Computed values

[HSE06, on the structure from r²SCAN+U, of the electrons alone, at long wavelengths] GdFeO3 [R3c]: double refraction = 0.082, index of refraction (n) = 2.254
[r²SCAN, of the electrons alone, at long wavelengths] Mg₄Nb₂WO₁₂ [R3̄]: double refraction = 0.088, index of refraction (n) = 2.160